According to r2SCAN, an O atom (bonded to 1 Ga and 3 Zn; to 1 Ga and 2 Zn without the defect; 2.46 Å from the defect) at interstitial H (charge -1; as H on metal; nearest metals Zn at 1.7 Å, Ga at 1.8 Å, Ga at 2.7 Å, Zn at 2.8 Å and Zn at 3.0 Å) in amorphous Ga-Zn-O with Ga:Zn = 1:2 (remark: such values missed their lab check; a learned potential made the glass; usually not the lowest form at this charge; includes a lasting rearrangement of the glass) has a quadrupole coupling C_Q of ¹⁷O of 2.88 MHz and a field-gradient asymmetry η of 0.23. At the rev-vdW-DF2 level, S substituted for one Si atom 5.1 Å below the Si-terminated C49-TiSi₂(021) surface (a shortest, c intermediate, b longest axis) (remark: this method missed its lab check on pure metals; the real surface would probably be partly covered by its own adatoms) shows a substitution energy (S taken from gaseous H2S minus H2, Si returned to solid Si) of 0.30 eV. At the r2SCAN level, columbium (No. 229) (under [111] uniaxial tensile stress) shows a distance between the Nb-Nb neighbours that the load stretches most (at 22.5% tensile strain) of 3.504 Å, a distance between the Nb-Nb neighbours that the load stretches most (at 25% tensile strain) of 3.576 Å and a distance between the Nb-Nb neighbours that the load stretches most (at 27.5% tensile strain) of 3.648 Å. At the DD-r2SCAN level, the complex formed by Ga-site Hf and a Ga vacancy (HfGa–VGa) in beta-gallium sesquioxide (No. 12) (on Ga bonded to 4 O at 1.84 Å on average and Ga bonded to 4 O at 1.84 Å on average, magnetization 1 μB per cell at charge -1 and 0 μB per cell at charge -2, not the lowest-energy form at charge -2) (remark: it has rearranged away from the named sites; one charge is never the lowest (negative U); the host also self-traps holes; such values missed their lab check) shows an emission width at 0 K (hole capture at charge -2) of 0.58 eV. At the PBEsol level, the band of the bend of OH bonded to two Hf (the lower in wavenumber of 2 such; 3 modes per cell) at the reacting site before the step N-H* + MoO2Cl2 → N-MoO2Cl* + HCl on aminated monoclinic HfO₂(001) covered with bridging NH₂ (3.8 per nm²) and bridging OH (3.8 per nm²) (1.1 nm² supercell) (remark: such values missed their lab check in r2SCAN+rVV10) shows a harmonic wavenumber (intensity-weighted mean) of 882 cm-1. At the LDA level, polar orthorhombic (Pca21) HfO2 with Gd on 6.25% of the cation sites and compensating vacancies on 1.56% of the O sites (clamped to the polar phase's (001) plane at +1% biaxial strain, in its own lowest orientation, one quasi-random Hf30Gd2O63 cell) (remark: not checked against measurements) shows a shortest edge of the pseudocubic cell of 4.970 Å, a middle edge of the pseudocubic cell of 5.046 Å and a longest edge of the pseudocubic cell of 5.251 Å. At the G0W0@ωB97X-D3(BJ)//ωB97X-D3(BJ) level, gaseous MnMe(CO) (name: carbonyl(methyl)manganese) (remark: not checked against measurements; a structure keeps a stray imaginary mode) shows a binding energy of occupied level 13 (counted from the highest, with levels of like energy grouped) of 15.3 eV, a binding energy of occupied level 14 (counted from the highest, with levels of like energy grouped) of 15.5 eV, a binding energy of occupied level 15 (counted from the highest, with levels of like energy grouped) of 18.5 eV, a binding energy of occupied level 16 (counted from the highest, with levels of like energy grouped) of 18.9 eV, a binding energy of occupied level 17 (counted from the highest, with levels of like energy grouped) of 21.1 eV and a binding energy of occupied level 18 (counted from the highest, with levels of like energy grouped) of 34.2 eV. At the rev-vdW-DF2//r2SCAN+rVV10 level, TaCl₅/hydroxylated wz-ZnO(0001) with a bridging OH coverage of 5.6 nm⁻² (coverage 0.92 per nm², reacted: split into TaCl4 (on O and Zn) and Cl (on Zn), 1 Ta-Cl bond opened) (remark: not checked against measurements; the slab has an unscreened polarization field; other products may be lower) shows a reactive adsorption energy from the gas (negative if exothermic) of -4.46 eV. At the r2SCAN-D4/SMD//B3LYP-D4 with no outer waters level, the aqueous conversion of [CrO2(C2O4)(H2O)] (distorted trigonal bipyramidal, singlet, ligand bound by 2 carboxyl O) to [CrO2(C2HO4)(OH)(H2O)] (octahedral, singlet, ligand bound by 2 carboxyl O, protonated at carboxyl O) (balanced by liquid water; ligand, in any protonation state: oxalate) (remark: not checked against measurements) shows a standard Gibbs energy change at 25 °C of 16.4 kJ/mol. At the LDA on r2SCAN+rVV10 geometries level, a freestanding (-111)-oriented monoclinic Hf₀.₅Zr₀.₅O₂ (P21/c) thin film with a thickness of 6 cation layers (Hf and Zr in alternate planes, with 2 H2O taken up on each face, doped with 2 N for O and 1 O vacancy per 44 Å² cell, dopants in the second cation layer at the face with the higher vacuum level before doping) (remark: not checked against measurements; sensitive to the arrangement of H) shows a change on doping in the vacuum-level step (face with the higher vacuum level before doping minus face with the lower vacuum level before doping) of 0.19 eV. According to r2SCAN+rVV10//rev-vdW-DF2, the reaction HCOOH* → HCO* + OH* on Rh(111) precovered with 1.3 hfac per nm² (1.57 nm² cell, hfac: hexafluoroacetylacetonate) (remark: not checked against measurements; the slab's lower magnetic state isn't used) has a reaction energy (each species adsorbed separately) of -0.19 eV. According to HSE06 on r2SCAN+rVV10 geometries, polar HfO₂ (Pca2_1, No. 29) with 12.5% Y occupancy of the cation positions, the dopants grouped on adjoining sites and 3.12% of the O positions left empty to compensate (stress-free Hf₂₈Y₄O₆₂ supercell, lowest-barrier unconstrained polarization reversal pathway found in 32 f.u.) (remark: not checked against measurements) has a switching barrier of 23.5 meV per formula unit. At the PBEsol on HSE06 geometries level, the complex formed by O-site F and Y-site Zr (FO–ZrY) in cubic yttrium sesquioxide (charge -1, spin 1/2, on the Y site with 6 O at a mean 2.28 Å, about C1 symmetry, nucleus: Zr with 5 O at 2.07 to 2.44 Å, part of the defect, 3.94 Å from the atom with the most spin) (remark: hardly checked against measurements for such a metal; the isotropic part is numerically unsure by about 3 MHz; the isotropic part lacks core polarization) shows an isotropic ⁹¹Zr hyperfine coupling a of 0.77 MHz. At the PBEsol level, perovskite BaTiO3 with 3 Nd for Ba and 3 Al for Ti in 8 formula units (one quasi-random cell, stress-free, space group P1, pseudocubic axes a ≤ b ≤ c, single domain at 0 K and fixed strain) (remark: the same calculation in r2SCAN+rVV10 missed its lab check; a very soft mode makes the permittivity uncertain along one axis; functionals disagree over twofold along one direction; the cell is polar, so this may be a frozen ferroelectric's response) shows a mean static permittivity of 204, a static permittivity along a of 63.4, a static permittivity along b of 438 and a static permittivity along c of 111. According to r2SCAN+rVV10 on rescaled rev-vdW-DF2 geometries, the TiN(100) surface with one Ti atom 4.2 Å below it replaced by Ga (remark: the same calculation in rev-vdW-DF2 missed its lab check on pure metals) has a substitution energy (Ga taken from gaseous GaH3 minus 3/2 H2, Ti returned to solid Ti) of 2.84 eV. According to DD-r2SCAN, the complex formed by In-site Ga and an In vacancy (GaIn–VIn) in bixbyite diindium trioxide (on In bonded to 6 O at 2.19 Å on average and In bonded to 6 O at 2.19 Å on average, magnetization 3 μB per cell at charge +2 and 2 μB per cell at charge +1) (remark: the same atoms are lower as another defect; from an extrapolated curve; such barriers missed their lab check, and real ones can be far lower) has a classical capture barrier from the configuration-coordinate curves (electron capture at charge +2) of 0.32 eV.